ωB97X-D3(BJ) gives the Cu + SiCl$_3$I product channel of the gas-phase CuI + SiCl$_3$ reaction a length of the reacting Cu–I bond in the first reactant of 2.37 Å, a Mayer's bond order for the reacting copper-iodine bond in the first-listed reactant of 1.04 and a Hirshfeld charge of Cu in the first reactant of 0.36 e.